First-principles data

The Ti-S pair (Ti$_{\mathrm{Si}}$–S$_{\mathrm{C}}$) in 4H-carborundum in P6$_{3}$mc (4H polytype, charge 0, spin 1, on the quasi-cubic site of C and the quasi-cubic site of Si, about C3v symmetry, nucleus: C with 4 Si at 1.87 to 1.89 Å, 4.06 Å from the atom with the most spin, mean of 6 alike) was studied in PBEsol on HSE06 geometries, where its isotropic HFCC for ¹³C equals 8.92 MHz, its axial component b of the carbon-13 hyperfine tensor (A∥ = a + 2b) equals 0.46 MHz and its ∫(ρ↑ − ρ↓) dV over the atom's Voronoi cell equals 0.011 electrons. Mg on C's site next to interstitial C in C in Fd-3m (charge -1, spin 1/2, about Cs symmetry, nucleus: C with 4 C at 1.49 to 1.56 Å, 2.25 Å from the atom with the most spin, mean of 2 alike) was studied in r2SCAN on HSE06 geometries (remark: in a test radical the isotropic part was over 25% off the all-electron value), where its isotropic HFCC for ¹³C equals 36.0 MHz and its axial component b of the carbon-13 hyperfine tensor (A∥ = a + 2b) equals 3.79 MHz.